Relaxed structures from a DFT study of these cases:
- MoCl5 adsorbed on a full inhibitor layer of 1,3-diisopropylimidazol-2-ylidene (bound by IiPr → C9H15N2* + ½ H2; 1.7 per nm²) on bare TiN(100)
- the reaction MoCl5 → MoCl4* + Cl* at a full inhibitor layer of 1,3-diisopropylimidazol-2-ylidene (bound by IiPr → C9H15N2* + ½ H2; 1.7 per nm²) on bare TiN(100)
- MoCl5 adsorbed on a full inhibitor layer of 1,3-diisopropylimidazol-2-ylidene (bound by IiPr → C9H15N2* + ½ H2; 1.7 per nm²), less one molecule per cell, on bare TiN(100)
- the reaction MoCl5 → MoCl4* + Cl* at a full inhibitor layer of 1,3-diisopropylimidazol-2-ylidene (bound by IiPr → C9H15N2* + ½ H2; 1.7 per nm²), less one molecule per cell, on bare TiN(100)

They can include metastable forms and reference structures, such as a clean host or a free molecule. Learned potentials proposed many of the starting structures, and made any amorphous part.

A slab (C27Cl5H45MoN86Ti80, net moment 3 μB), relaxed in r2SCAN+rVV10 with the first 80 atoms held:
244
Lattice="13.3585 0 0 0 13.3585 0 0 0 25" pbc="T T F"
N 0 0 6
N 6.679 0 6
Ti 4.676 0.668 6
Ti 11.355 0.668 6
N 2.672 1.336 6
N 9.351 1.336 6
Ti 0.668 2.004 6
Ti 7.347 2.004 6
N 5.343 2.672 6
N 12.023 2.672 6
Ti 3.34 3.34 6
Ti 10.019 3.34 6
N 1.336 4.008 6
N 8.015 4.008 6
Ti 6.011 4.676 6
Ti 12.691 4.676 6
N 4.008 5.343 6
N 10.687 5.343 6
Ti 2.004 6.011 6
Ti 8.683 6.011 6
N 0 6.679 6
N 6.679 6.679 6
Ti 4.676 7.347 6
Ti 11.355 7.347 6
N 2.672 8.015 6
N 9.351 8.015 6
Ti 0.668 8.683 6
Ti 7.347 8.683 6
N 5.343 9.351 6
N 12.023 9.351 6
Ti 3.34 10.019 6
Ti 10.019 10.019 6
N 1.336 10.687 6
N 8.015 10.687 6
Ti 6.011 11.355 6
Ti 12.691 11.355 6
N 4.008 12.023 6
N 10.687 12.023 6
Ti 2.004 12.691 6
Ti 8.683 12.691 6
Ti 0 0 8.112
Ti 6.679 0 8.112
N 4.676 0.668 8.112
N 11.355 0.668 8.112
Ti 2.672 1.336 8.112
Ti 9.351 1.336 8.112
N 0.668 2.004 8.112
N 7.347 2.004 8.112
Ti 5.343 2.672 8.112
Ti 12.023 2.672 8.112
N 3.34 3.34 8.112
N 10.019 3.34 8.112
Ti 1.336 4.008 8.112
Ti 8.015 4.008 8.112
N 6.011 4.676 8.112
N 12.691 4.676 8.112
Ti 4.008 5.343 8.112
Ti 10.687 5.343 8.112
N 2.004 6.011 8.112
N 8.683 6.011 8.112
Ti 0 6.679 8.112
Ti 6.679 6.679 8.112
N 4.676 7.347 8.112
N 11.355 7.347 8.112
Ti 2.672 8.015 8.112
Ti 9.351 8.015 8.112
N 0.668 8.683 8.112
N 7.347 8.683 8.112
Ti 5.343 9.351 8.112
Ti 12.023 9.351 8.112
N 3.34 10.019 8.112
N 10.019 10.019 8.112
Ti 1.336 10.687 8.112
Ti 8.015 10.687 8.112
N 6.011 11.355 8.112
N 12.691 11.355 8.112
Ti 4.008 12.023 8.112
Ti 10.687 12.023 8.112
N 2.004 12.691 8.112
N 8.683 12.691 8.112
Ti 4.701 0.655 10.236
Ti 11.355 0.665 10.243
N 2.671 1.336 10.241
N 9.349 1.333 10.248
Ti 0.635 2.022 10.233
Ti 7.329 1.993 10.234
Ti 3.357 3.328 10.221
Ti 10.053 3.342 10.233
N 1.332 4.009 10.24
N 8.018 4 10.238
Ti 6.007 4.672 10.222
Ti 12.65 4.662 10.234
N 4.007 5.349 10.236
N 10.682 5.344 10.244
Ti 2.001 6.007 10.221
Ti 8.706 5.999 10.214
N 6.684 6.684 10.234
N 13.357 6.676 10.238
Ti 11.36 7.348 10.233
Ti 4.679 7.374 10.228
N 2.665 8.021 10.234
N 9.347 8.022 10.24
Ti 0.647 8.704 10.23
Ti 7.32 8.706 10.238
N 12.026 9.345 10.244
Ti 3.378 10.026 10.229
Ti 10.061 10.03 10.228
N 1.337 10.691 10.238
Ti 12.658 11.346 10.236
Ti 5.986 11.37 10.248
N 4.006 12.027 10.243
N 10.686 12.024 10.25
Ti 2.028 12.684 10.224
Ti 8.693 12.674 10.234
N 0.003 13.357 10.244
N 5.346 2.668 10.258
N 12.019 2.665 10.255
N 5.347 9.362 10.255
N 8.015 10.687 10.25
N 6.69 13.355 10.277
Ti 13.344 0.013 12.227
Ti 2.677 1.341 12.227
Ti 9.366 1.314 12.238
Ti 1.346 4.011 12.231
Ti 7.998 4.008 12.244
Ti 4.011 5.342 12.229
Ti 6.672 6.697 12.217
Ti 13.348 6.672 12.227
Ti 2.664 7.997 12.224
Ti 9.363 8.01 12.222
Ti 1.34 10.693 12.239
N 7.36 2.02 12.325
Ti 5.339 2.69 12.329
N 3.327 3.346 12.345
N 10.009 3.315 12.299
N 6.015 4.703 12.335
N 8.664 6.029 12.314
N 3.324 10.007 12.301
N 10.017 9.993 12.309
Ti 8.013 10.685 12.252
N 6.016 11.369 12.343
N 1.993 12.71 12.326
N 8.711 12.675 12.317
N 4.674 0.672 12.359
N 11.357 0.66 12.381
N 0.675 2.011 12.377
Ti 12.035 2.719 12.443
N 12.693 4.697 12.357
Ti 10.642 5.32 12.421
N 2.002 6.009 12.383
N 4.669 7.349 12.368
N 11.349 7.334 12.366
N 0.682 8.675 12.35
N 7.353 8.687 12.384
Ti 12.05 9.335 12.409
Ti 5.319 9.364 12.439
N 12.707 11.37 12.351
Ti 3.999 12.027 12.422
Ti 6.685 0.018 12.461
Ti 10.705 11.97 12.468
H 2.087 10.237 14.449
H 8.667 3.358 14.496
H 7.961 5.018 14.485
C 10.142 4.986 14.602
H 13.253 7.239 14.635
H 2.144 8.344 14.553
C 12.214 9.603 14.648
C 3.641 11.782 14.617
H 2.934 0.415 14.747
H 0.359 1.237 14.739
C 11.925 3.157 14.704
H 7.022 7.811 14.714
C 5.196 9.77 14.683
H 9.33 9.796 14.745
H 8.435 11.361 14.708
C 10.608 11.562 14.704
H 1.474 11.903 14.68
Cl 7.017 0.076 14.796
H 1.503 3.448 14.795
H 4.643 6.985 14.839
H 9.408 6.989 14.796
Cl 5.319 3.064 14.934
C 8.764 4.384 14.882
C 2.267 11.198 14.946
H 9.803 0.169 14.982
H 11.146 6.884 15.036
C 9.318 10.833 15.093
H 11.556 0.109 15.193
H 4.648 0.29 15.175
C 10.205 6.375 15.233
N 4.639 10.882 15.246
N 11.11 4.089 15.28
N 11.712 10.717 15.253
C 3.682 13.158 15.261
H 2.236 6.78 15.405
C 1.822 7.789 15.437
C 10.626 12.927 15.377
H 2.554 2.221 15.515
H 5.793 5.789 15.473
C 0.307 7.704 15.539
C 1.606 2.75 15.632
C 5.358 6.778 15.636
N 12.997 9.017 15.611
C 0.426 1.785 15.685
C 6.456 7.832 15.655
N 5.858 9.173 15.718
N 12.564 2.588 15.77
H 8.538 4.288 15.953
H 2.155 10.995 16.021
H 9.181 10.815 16.186
H 10.022 6.39 16.316
H 2.249 8.296 16.306
H 3.386 13.16 16.319
C 12.176 10.818 16.549
H 10.448 12.884 16.463
H 1.293 0.072 16.648
H 1.633 3.341 16.551
H 0.226 5.81 16.552
H 4.831 6.761 16.593
C 4.971 10.976 16.58
C 11.21 4.05 16.657
H 7.843 6.601 16.704
C 13.301 6.845 16.746
C 7.404 7.591 16.815
C 12.987 9.758 16.772
C 0.528 0.817 16.853
H 8.204 8.333 16.854
C 5.735 9.901 16.88
H 12.938 0.305 17.01
C 12.14 3.124 16.966
H 12.237 6.882 16.963
Mo 4.501 3.443 17.206
H 11.884 11.609 17.213
H 4.67 11.801 17.199
H 10.611 4.667 17.301
H 0.496 7.164 17.631
H 0.185 9.476 17.648
H 0.82 1.325 17.772
H 6.867 7.583 17.765
H 6.206 9.621 17.803
H 12.539 2.818 17.917
Cl 6.563 4.071 17.985
Cl 3.048 5.062 18.052
Cl 3.719 1.744 18.553

A slab (C18Cl5H30MoN84Ti80, net moment 1.1 μB), relaxed in r2SCAN+rVV10 with the first 80 atoms held:
218
Lattice="13.3585 0 0 0 13.3585 0 0 0 25" pbc="T T F"
N 0 0 6
N 6.679 0 6
Ti 4.676 0.668 6
Ti 11.355 0.668 6
N 2.672 1.336 6
N 9.351 1.336 6
Ti 0.668 2.004 6
Ti 7.347 2.004 6
N 5.343 2.672 6
N 12.023 2.672 6
Ti 3.34 3.34 6
Ti 10.019 3.34 6
N 1.336 4.008 6
N 8.015 4.008 6
Ti 6.011 4.676 6
Ti 12.691 4.676 6
N 4.008 5.343 6
N 10.687 5.343 6
Ti 2.004 6.011 6
Ti 8.683 6.011 6
N 0 6.679 6
N 6.679 6.679 6
Ti 4.676 7.347 6
Ti 11.355 7.347 6
N 2.672 8.015 6
N 9.351 8.015 6
Ti 0.668 8.683 6
Ti 7.347 8.683 6
N 5.343 9.351 6
N 12.023 9.351 6
Ti 3.34 10.019 6
Ti 10.019 10.019 6
N 1.336 10.687 6
N 8.015 10.687 6
Ti 6.011 11.355 6
Ti 12.691 11.355 6
N 4.008 12.023 6
N 10.687 12.023 6
Ti 2.004 12.691 6
Ti 8.683 12.691 6
Ti 0 0 8.112
Ti 6.679 0 8.112
N 4.676 0.668 8.112
N 11.355 0.668 8.112
Ti 2.672 1.336 8.112
Ti 9.351 1.336 8.112
N 0.668 2.004 8.112
N 7.347 2.004 8.112
Ti 5.343 2.672 8.112
Ti 12.023 2.672 8.112
N 3.34 3.34 8.112
N 10.019 3.34 8.112
Ti 1.336 4.008 8.112
Ti 8.015 4.008 8.112
N 6.011 4.676 8.112
N 12.691 4.676 8.112
Ti 4.008 5.343 8.112
Ti 10.687 5.343 8.112
N 2.004 6.011 8.112
N 8.683 6.011 8.112
Ti 0 6.679 8.112
Ti 6.679 6.679 8.112
N 4.676 7.347 8.112
N 11.355 7.347 8.112
Ti 2.672 8.015 8.112
Ti 9.351 8.015 8.112
N 0.668 8.683 8.112
N 7.347 8.683 8.112
Ti 5.343 9.351 8.112
Ti 12.023 9.351 8.112
N 3.34 10.019 8.112
N 10.019 10.019 8.112
Ti 1.336 10.687 8.112
Ti 8.015 10.687 8.112
N 6.011 11.355 8.112
N 12.691 11.355 8.112
Ti 4.008 12.023 8.112
Ti 10.687 12.023 8.112
N 2.004 12.691 8.112
N 8.683 12.691 8.112
Ti 4.671 0.639 10.218
N 2.666 1.334 10.235
Ti 0.648 2.009 10.214
Ti 7.376 2.018 10.226
N 5.346 2.665 10.234
Ti 3.336 3.335 10.216
N 1.328 4.01 10.235
Ti 6.018 4.682 10.205
Ti 12.659 4.663 10.221
N 4.008 5.35 10.234
Ti 2.001 6.012 10.219
Ti 8.698 5.98 10.214
N 0.001 6.677 10.222
N 6.684 6.685 10.232
Ti 4.676 7.379 10.229
Ti 11.364 7.362 10.214
N 2.669 8.025 10.236
N 9.346 8.019 10.243
Ti 0.655 8.702 10.217
Ti 7.323 8.696 10.24
N 5.346 9.353 10.245
N 12.029 9.351 10.233
Ti 3.38 10.033 10.237
Ti 10.059 10.036 10.223
N 1.337 10.692 10.24
N 8.016 10.687 10.247
Ti 5.975 11.341 10.231
Ti 12.649 11.352 10.229
N 4.008 12.022 10.241
Ti 2.03 12.68 10.222
Ti 8.715 12.681 10.237
N 6.688 13.356 10.242
N 13.355 13.354 10.247
Ti 11.327 0.665 10.253
N 9.35 1.335 10.28
N 12.011 2.665 10.279
N 8.021 4.006 10.265
N 10.685 5.341 10.268
N 10.687 12.024 10.26
Ti 10.021 3.338 10.371
Ti 6.652 0.004 12.233
Ti 13.352 0.005 12.233
Ti 2.675 1.33 12.222
Ti 5.327 2.679 12.213
Ti 1.352 4.01 12.225
Ti 3.996 5.345 12.219
Ti 0.016 6.674 12.207
Ti 6.669 6.696 12.22
Ti 2.67 8.014 12.23
Ti 9.35 8.026 12.222
Ti 1.343 10.704 12.222
Ti 8.01 10.684 12.24
N 4.671 0.679 12.345
N 0.692 1.996 12.331
N 7.313 2.002 12.318
N 5.969 4.69 12.3
N 12.707 4.694 12.331
N 8.665 6.036 12.308
N 11.372 7.37 12.285
N 0.689 8.679 12.326
N 10.014 9.991 12.33
N 6.026 11.364 12.332
N 8.678 12.664 12.34
N 11.363 0.645 12.366
Ti 9.335 1.272 12.401
Ti 12.072 2.687 12.407
N 3.339 3.341 12.385
N 10.014 3.339 12.428
Ti 7.972 4.029 12.394
Ti 10.687 5.389 12.405
N 2.005 6.014 12.387
N 4.668 7.342 12.371
N 7.358 8.681 12.387
Ti 12.073 9.32 12.391
Ti 5.343 9.364 12.418
N 3.318 10.023 12.357
N 12.713 11.359 12.359
Ti 4.017 12.013 12.438
N 1.998 12.693 12.358
Ti 10.721 11.928 12.506
H 0.03 7.017 14.453
H 6.392 7.375 14.509
Mo 9.965 3.512 14.629
H 1.654 8.991 14.643
C 12.093 9.342 14.618
C 5.143 9.604 14.654
C 10.708 11.487 14.747
C 4.261 12.009 14.691
H 6.38 12.558 14.667
H 5.258 0.581 14.819
Cl 9.044 1.279 14.834
Cl 12.29 2.741 14.84
Cl 7.642 4.204 14.797
Cl 10.659 5.838 14.799
H 8.665 12.238 14.805
H 2.715 0.146 14.895
H 8.803 10.467 14.866
H 11.275 0.229 14.982
H 2.395 7.416 15.036
H 4.257 6.324 15.099
C 5.434 12.902 15.11
C 9.25 11.416 15.204
H 2.137 11.873 15.207
H 12.585 12.434 15.225
C 1.647 8.153 15.342
N 11.341 10.244 15.286
N 4.557 10.668 15.278
C 2.989 12.546 15.346
C 0.271 7.5 15.408
C 11.517 12.616 15.393
C 6.061 7.42 15.552
N 12.594 8.521 15.595
N 5.398 8.725 15.665
H 5.563 5.334 15.782
C 5.068 6.302 15.831
H 0.905 5.612 16.173
H 7.951 8.219 16.234
H 5.596 12.895 16.198
H 7.846 6.45 16.267
H 1.939 8.532 16.324
H 9.126 11.449 16.296
C 7.293 7.372 16.444
H 3.094 12.742 16.423
C 0.235 6.418 16.476
H 11.365 12.687 16.48
H 12.599 5.995 16.602
C 11.351 9.983 16.643
C 4.454 10.437 16.636
H 4.631 6.413 16.827
C 12.14 8.903 16.836
C 4.976 9.215 16.879
Cl 9.97 3.561 17.027
H 4.038 11.155 17.318
H 0.596 6.799 17.434
H 10.817 10.584 17.355
H 7.019 7.401 17.5
H 12.398 8.378 17.738
H 5.086 8.669 17.799

A slab (C18H30N84Ti80), relaxed in r2SCAN+rVV10 with the first 80 atoms held:
212
Lattice="13.3585 0 0 0 13.3585 0 0 0 25" pbc="T T F"
N 0 0 6
N 6.679 0 6
Ti 4.676 0.668 6
Ti 11.355 0.668 6
N 2.672 1.336 6
N 9.351 1.336 6
Ti 0.668 2.004 6
Ti 7.347 2.004 6
N 5.343 2.672 6
N 12.023 2.672 6
Ti 3.34 3.34 6
Ti 10.019 3.34 6
N 1.336 4.008 6
N 8.015 4.008 6
Ti 6.011 4.676 6
Ti 12.691 4.676 6
N 4.008 5.343 6
N 10.687 5.343 6
Ti 2.004 6.011 6
Ti 8.683 6.011 6
N 0 6.679 6
N 6.679 6.679 6
Ti 4.676 7.347 6
Ti 11.355 7.347 6
N 2.672 8.015 6
N 9.351 8.015 6
Ti 0.668 8.683 6
Ti 7.347 8.683 6
N 5.343 9.351 6
N 12.023 9.351 6
Ti 3.34 10.019 6
Ti 10.019 10.019 6
N 1.336 10.687 6
N 8.015 10.687 6
Ti 6.011 11.355 6
Ti 12.691 11.355 6
N 4.008 12.023 6
N 10.687 12.023 6
Ti 2.004 12.691 6
Ti 8.683 12.691 6
Ti 0 0 8.112
Ti 6.679 0 8.112
N 4.676 0.668 8.112
N 11.355 0.668 8.112
Ti 2.672 1.336 8.112
Ti 9.351 1.336 8.112
N 0.668 2.004 8.112
N 7.347 2.004 8.112
Ti 5.343 2.672 8.112
Ti 12.023 2.672 8.112
N 3.34 3.34 8.112
N 10.019 3.34 8.112
Ti 1.336 4.008 8.112
Ti 8.015 4.008 8.112
N 6.011 4.676 8.112
N 12.691 4.676 8.112
Ti 4.008 5.343 8.112
Ti 10.687 5.343 8.112
N 2.004 6.011 8.112
N 8.683 6.011 8.112
Ti 0 6.679 8.112
Ti 6.679 6.679 8.112
N 4.676 7.347 8.112
N 11.355 7.347 8.112
Ti 2.672 8.015 8.112
Ti 9.351 8.015 8.112
N 0.668 8.683 8.112
N 7.347 8.683 8.112
Ti 5.343 9.351 8.112
Ti 12.023 9.351 8.112
N 3.34 10.019 8.112
N 10.019 10.019 8.112
Ti 1.336 10.687 8.112
Ti 8.015 10.687 8.112
N 6.011 11.355 8.112
N 12.691 11.355 8.112
Ti 4.008 12.023 8.112
Ti 10.687 12.023 8.112
N 2.004 12.691 8.112
N 8.683 12.691 8.112
Ti 4.665 0.64 10.225
Ti 11.344 0.647 10.223
N 2.669 1.333 10.239
N 9.348 1.332 10.241
Ti 0.665 2.008 10.218
Ti 7.346 2.005 10.223
N 5.341 2.666 10.24
N 12.021 2.666 10.239
Ti 3.339 3.335 10.221
Ti 10.021 3.335 10.22
N 1.336 4.008 10.238
N 8.016 4.006 10.238
Ti 6.013 4.681 10.22
Ti 12.69 4.679 10.22
N 4.009 5.349 10.237
N 10.688 5.349 10.239
Ti 2.004 6.01 10.225
Ti 8.684 6.006 10.219
N 0.002 6.682 10.233
N 6.682 6.683 10.229
Ti 4.686 7.372 10.232
Ti 11.366 7.372 10.233
N 2.67 8.023 10.241
N 9.348 8.021 10.245
Ti 0.646 8.693 10.23
Ti 7.324 8.697 10.24
N 5.346 9.354 10.243
N 12.024 9.352 10.245
Ti 3.376 10.032 10.24
Ti 10.053 10.031 10.231
N 1.335 10.687 10.244
N 8.014 10.688 10.247
Ti 5.976 11.345 10.24
Ti 12.653 11.343 10.236
N 4.006 12.021 10.249
N 10.683 12.022 10.246
Ti 2.028 12.68 10.225
Ti 8.704 12.677 10.234
N 0.003 13.352 10.243
N 6.683 13.352 10.243
Ti 6.673 0.01 12.233
Ti 13.351 0.008 12.226
Ti 2.67 1.333 12.228
Ti 9.353 1.334 12.233
Ti 5.344 2.679 12.226
Ti 12.024 2.679 12.228
Ti 1.336 4.006 12.231
Ti 8.017 4.005 12.23
Ti 4.005 5.341 12.226
Ti 10.686 5.341 12.228
Ti -0.001 6.673 12.223
Ti 6.681 6.673 12.219
Ti 2.671 8.01 12.229
Ti 9.354 8.005 12.228
Ti 1.336 10.696 12.228
Ti 8.019 10.689 12.243
N 10.007 10.005 12.327
N 12.704 11.378 12.347
N 4.674 0.678 12.36
N 11.359 0.676 12.367
N 0.667 2.004 12.393
N 7.345 2.006 12.394
N 3.341 3.339 12.391
N 10.021 3.338 12.389
N 6.01 4.676 12.388
N 12.69 4.674 12.391
N 2.003 6.011 12.399
N 8.684 6.008 12.394
N 4.67 7.336 12.372
N 11.351 7.334 12.39
N 0.677 8.684 12.351
N 7.363 8.68 12.382
Ti 5.344 9.36 12.395
Ti 12.017 9.357 12.401
N 3.315 10.016 12.361
N 6.027 11.371 12.354
Ti 4.014 12.003 12.443
Ti 10.688 12.011 12.426
N 1.995 12.695 12.358
N 8.677 12.698 12.371
H 6.526 7.47 14.352
H 13.322 7.565 14.444
C 5.19 9.564 14.635
C 12.121 9.751 14.643
H 9.164 10.112 14.713
C 10.588 11.764 14.701
C 4.124 11.898 14.735
H 2.112 8.828 14.797
H 8.42 11.732 14.803
H 9.92 0.43 14.929
H 4.805 0.586 14.927
H 6.124 12.761 14.87
H 2.353 13.116 14.944
H 4.441 6.313 15.043
C 9.267 11.12 15.13
H 2.021 11.397 15.091
H 11.65 0.252 15.21
H 2.242 7.103 15.22
N 11.661 10.886 15.244
C 5.11 12.949 15.249
N 4.597 10.592 15.3
C 2.749 12.179 15.34
H 5.847 5.303 15.419
C 6.25 7.422 15.409
C 0.259 7.899 15.441
C 10.679 13.132 15.365
C 1.771 8.052 15.49
N 5.548 8.687 15.621
N 12.939 9.186 15.582
C 5.335 6.235 15.666
H 8.104 6.475 15.928
H 8.157 8.245 16.01
H 0.153 5.908 16.249
C 7.542 7.366 16.212
H 9.192 11.03 16.227
H 5.184 12.96 16.349
H 12.011 6.834 16.42
H 2.76 12.277 16.438
H 10.468 13.11 16.448
C 13.099 6.896 16.462
H 2.12 8.331 16.488
C 12.202 11.022 16.508
H 5.026 6.197 16.714
C 13.011 9.956 16.721
C 4.589 10.348 16.661
C 5.181 9.15 16.865
H 11.976 11.852 17.151
H 7.349 7.316 17.286
H 4.18 11.043 17.372
H 0.036 7.174 17.476
H 0.269 9.697 17.564
H 5.376 8.605 17.773

A slab (C18Cl5H30MoN84Ti80, net moment 0.9 μB), relaxed in r2SCAN+rVV10 with the first 80 atoms held:
218
Lattice="13.3585 0 0 0 13.3585 0 0 0 25" pbc="T T F"
N 0 0 6
N 6.679 0 6
Ti 4.676 0.668 6
Ti 11.355 0.668 6
N 2.672 1.336 6
N 9.351 1.336 6
Ti 0.668 2.004 6
Ti 7.347 2.004 6
N 5.343 2.672 6
N 12.023 2.672 6
Ti 3.34 3.34 6
Ti 10.019 3.34 6
N 1.336 4.008 6
N 8.015 4.008 6
Ti 6.011 4.676 6
Ti 12.691 4.676 6
N 4.008 5.343 6
N 10.687 5.343 6
Ti 2.004 6.011 6
Ti 8.683 6.011 6
N 0 6.679 6
N 6.679 6.679 6
Ti 4.676 7.347 6
Ti 11.355 7.347 6
N 2.672 8.015 6
N 9.351 8.015 6
Ti 0.668 8.683 6
Ti 7.347 8.683 6
N 5.343 9.351 6
N 12.023 9.351 6
Ti 3.34 10.019 6
Ti 10.019 10.019 6
N 1.336 10.687 6
N 8.015 10.687 6
Ti 6.011 11.355 6
Ti 12.691 11.355 6
N 4.008 12.023 6
N 10.687 12.023 6
Ti 2.004 12.691 6
Ti 8.683 12.691 6
Ti 0 0 8.112
Ti 6.679 0 8.112
N 4.676 0.668 8.112
N 11.355 0.668 8.112
Ti 2.672 1.336 8.112
Ti 9.351 1.336 8.112
N 0.668 2.004 8.112
N 7.347 2.004 8.112
Ti 5.343 2.672 8.112
Ti 12.023 2.672 8.112
N 3.34 3.34 8.112
N 10.019 3.34 8.112
Ti 1.336 4.008 8.112
Ti 8.015 4.008 8.112
N 6.011 4.676 8.112
N 12.691 4.676 8.112
Ti 4.008 5.343 8.112
Ti 10.687 5.343 8.112
N 2.004 6.011 8.112
N 8.683 6.011 8.112
Ti 0 6.679 8.112
Ti 6.679 6.679 8.112
N 4.676 7.347 8.112
N 11.355 7.347 8.112
Ti 2.672 8.015 8.112
Ti 9.351 8.015 8.112
N 0.668 8.683 8.112
N 7.347 8.683 8.112
Ti 5.343 9.351 8.112
Ti 12.023 9.351 8.112
N 3.34 10.019 8.112
N 10.019 10.019 8.112
Ti 1.336 10.687 8.112
Ti 8.015 10.687 8.112
N 6.011 11.355 8.112
N 12.691 11.355 8.112
Ti 4.008 12.023 8.112
Ti 10.687 12.023 8.112
N 2.004 12.691 8.112
N 8.683 12.691 8.112
Ti 11.361 0.664 10.224
N 9.346 1.334 10.235
Ti 0.664 2.027 10.247
Ti 7.328 2.009 10.217
Ti 10.04 3.325 10.199
N 8.012 4.01 10.236
Ti 5.97 4.667 10.216
Ti 12.692 4.66 10.219
N 10.69 5.35 10.237
Ti 2.021 5.98 10.217
Ti 8.683 6.015 10.221
N 0.005 6.681 10.239
N 6.681 6.677 10.22
Ti 4.686 7.364 10.215
Ti 11.358 7.38 10.231
N 2.666 8.022 10.243
N 9.35 8.023 10.234
Ti 0.643 8.698 10.24
Ti 7.336 8.703 10.215
N 5.351 9.351 10.232
N 12.026 9.353 10.244
Ti 3.381 10.038 10.223
Ti 10.059 10.026 10.236
N 1.338 10.689 10.245
N 8.018 10.693 10.237
Ti 12.652 11.342 10.23
Ti 5.971 11.354 10.227
N 10.689 12.028 10.241
Ti 2.034 12.686 10.241
Ti 8.713 12.678 10.221
N 6.681 13.354 10.247
Ti 4.653 0.66 10.253
N 2.663 1.334 10.28
N 5.335 2.663 10.273
N 12.023 2.667 10.266
Ti 3.339 3.337 10.344
N 1.338 4.006 10.272
N 4.003 5.342 10.269
N 4.007 12.023 10.258
N 0.007 13.357 10.252
Ti 6.677 0.001 12.235
Ti 9.35 1.33 12.226
Ti 8.027 4.017 12.218
Ti 10.676 5.341 12.223
Ti 6.697 6.677 12.203
Ti 13.349 6.703 12.224
Ti 2.672 8.033 12.221
Ti 9.35 8.009 12.229
Ti 1.336 10.689 12.234
Ti 8.024 10.704 12.218
Ti 13.324 0.005 12.252
N 11.344 0.667 12.321
N 0.635 2.006 12.338
N 7.374 1.999 12.341
N 9.986 3.352 12.277
N 6.032 4.697 12.318
N 12.655 4.7 12.304
N 1.992 6.052 12.304
N 4.696 7.376 12.289
N 7.371 8.68 12.323
N 3.338 9.993 12.34
N 12.705 11.355 12.314
N 4.686 0.647 12.368
Ti 2.658 1.235 12.373
Ti 5.414 2.68 12.387
Ti 11.985 2.683 12.431
N 3.34 3.324 12.357
Ti 1.289 4.036 12.411
Ti 4.008 5.39 12.432
N 8.684 6.011 12.39
N 11.347 7.343 12.372
N 0.678 8.682 12.39
Ti 5.399 9.325 12.389
Ti 12.027 9.363 12.419
N 9.999 10.025 12.351
N 6.039 11.358 12.355
Ti 10.694 12.011 12.437
N 1.998 12.662 12.363
N 8.682 12.69 12.366
Ti 4.05 11.927 12.5
Mo 3.341 3.612 14.373
H 6.77 7.046 14.448
H 12.629 7.151 14.523
H 8.416 9.018 14.583
C 5.47 9.367 14.616
H 13.209 12.205 14.61
H 12.329 0.423 14.67
C 11.768 9.587 14.659
C 11.04 12.021 14.667
Cl 11.568 2.819 14.781
Cl 1.129 4.347 14.849
C 4.1 11.522 14.752
H 9.762 0.376 14.895
Cl 2.43 1.399 14.851
Cl 5.59 2.797 14.882
Cl 4.066 5.839 14.877
H 2.159 10.574 14.888
H 2.098 12.347 14.896
H 4.641 0.265 14.969
H 9.15 7.431 14.955
C 12.345 12.744 15.015
H 5.989 12.495 15.136
C 2.657 11.487 15.248
H 8.936 12.208 15.246
C 8.418 8.178 15.281
N 4.739 10.281 15.292
N 11.187 10.664 15.263
C 9.883 12.746 15.347
C 7.039 7.54 15.389
H 1.204 8.457 15.362
C 4.927 12.656 15.361
C 12.68 7.427 15.582
N 6.01 8.567 15.591
N 11.93 8.686 15.67
H 1.359 6.771 15.889
C 0.766 7.679 15.991
H 12.505 12.803 16.103
H 12.458 5.367 16.159
H 7.681 5.656 16.158
H 10.941 6.263 16.151
H 8.745 8.555 16.252
H 2.565 11.481 16.345
C 12.005 6.33 16.389
H 10.06 12.947 16.414
C 7.032 6.475 16.474
H 4.836 12.715 16.457
H 6.036 6.068 16.638
C 11.008 10.429 16.61
C 4.799 10.047 16.653
C 5.599 8.974 16.84
C 11.474 9.186 16.868
H 0.809 8.015 17.03
H 10.571 11.153 17.272
H 7.432 6.866 17.412
H 4.287 10.659 17.371
H 12.111 6.501 17.463
H 5.898 8.474 17.743
H 11.507 8.624 17.784
